At the r²SCAN + spin-orbit coupling level, tetragonal Mg2MnPd6 (space group P42/mnm) shows a Mn orbital magnetic moment (spin quantization axis along c) of 0.016 Bohr magnetons and a manganese orbital moment m_orb for S ∥ a of 0.016 Bohr magnetons.
At the r²SCAN with HSE06 band edges level, iron substituting for magnesium (FeMg) in orthorhombic barium magnesium fluoride (space group Cmc21) shows a triple donor level (+3/+2) above Ev of 0.64 eV and a double donor level (+2/+1) above Ev of 1.38 eV.
At the r²SCAN with HSE06 band edges level, a film of Sm on Cd2SeTe(001) (remark: this method failed a lab check: a barrier's change between two contacts on one III–V crystal; this method failed a lab check: a barrier's change between two nitrides or other such compounds on Si or Ge; 4f levels left out) shows an n-SBH of -0.01 eV and a p-SBH of 1.10 eV.
According to r²SCAN + spin-orbit coupling, Mg2TiFeRh4 (space group P4/mmm) has a Fe orbital magnetic moment (spin quantization axis along c) of 0.059 Bohr magnetons, a Rh orbital magnetic moment (spin quantization axis along c) of 0.023 Bohr magnetons, an iron orbital moment m_orb for S ∥ a of 0.060 Bohr magnetons and a rhodium orbital moment m_orb for S ∥ a of 0.022 Bohr magnetons.
At the DFT-r2SCAN level, orthorhombic PuPt2GeH (space group Cmcm) shows a principal component of the electric field gradient at the platinum site of -10.3 ×10²¹ V/m², a quadrupole asymmetry parameter for platinum of 0.99 and a quadrupole asymmetry parameter for germanium of 0.74.
At the r²SCAN + spin-orbit coupling level, V3Zn (space group Cmmm) shows a magnetic anisotropy constant K of 0.011 MJ/m³ and a magnetocrystalline anisotropy energy of 0.0018 meV per magnetic atom.
According to DFT-r2SCAN, orthorhombic Ni3Pd5 (space group Cmmm) has a ΔHf of 0.02 eV/atom.
According to r²SCAN+rVV10, the 197Au nuclear gamma resonance (NGR) spectrum of monoclinic ordered Cs3AuI1.5Cl0.5 (space group C2/m) has an Au quadrupole splitting of -0.19 mm/s, a principal component of the electric field gradient at the gold site of -1.77 ×10²¹ V/m² and a quadrupole asymmetry parameter for gold of 0.03.
According to DFT-r2SCAN, tetragonal YCoGeH (space group P4/nmm) (remark: The state that began with all its spins parallel has lost its moments, and lies 8.0 meV per spin above this order in r2SCAN, which is far less than parallel spins do in the model. So its spins don't follow the model, and none of these values can be relied on) has a TN of 174 K, a mean-field ordering temperature of 431 K, a TCW of -1040 K and a maximum magnon velocity v_max of 88 km/s.
At the r²SCAN+rVV10 level, Ba8PtS3I4 (space group R-3m) shows a volume per atom of 37.7 Å^3/atom.
According to r²SCAN with HSE06 band edges, a praseodymium-on-barium antisite defect (PrBa) in tetragonal BaPr2Sc2O7 (space group P42/mnm) (at the allowed chemical potentials that minimize its formation energy) (remark: further charges may be stable) has a ΔHf (EF = E_VBM + Eg/2) of -0.94 eV.
According to DFT-r2SCAN, tetragonal CdBeS2 (space group I-42d) has a polaron mass for holes of 0.97 m₀.
At the r²SCAN + spin-orbit coupling level, trigonal Ba3SrOs2O9 (space group P-3m1) shows a magnetic anisotropy constant K of 4.53 MJ/m³ and a magnetocrystalline anisotropy energy of 3.1 meV per magnetic atom.
According to DFT-r2SCAN, the 193Ir nuclear gamma resonance (NGR) spectrum of orthorhombic YScIr2 (space group Cmmm) has an Ir quadrupole splitting of 1.22 mm/s, a principal component of the electric field gradient at the iridium site of 7.71 ×10²¹ V/m² and a quadrupole asymmetry parameter for iridium of 0.38.
According to r²SCAN with HSE06 band edges, Fe on Mg's site in Mg3MoN4 (space group Pmn21) (site 4b at 0.25 0.33 0.5, in equilibrium with the phases into which the crystal would decompose) has a formation energy (charge +4, Fermi level at VBM) of -0.75 eV, a formation energy (charge +3, Fermi level at VBM) of -1.18 eV, a formation energy (charge +2, Fermi level at VBM) of -1.22 eV and a formation energy (charge +1, Fermi level at VBM) of -0.84 eV.
According to DFT-r2SCAN, orthorhombic La3CuAu (space group Cmcm) has an absolute value of eQV_zz/h at the gold nucleus of 23.6 MHz and a highest pure quadrupole resonance frequency of gold of 11.9 MHz.